First-principles data

- FeCo3Pt3 (R3m), on the lattice of FeCo3Ni3: PBEsol calculated energy gap 0.00 eV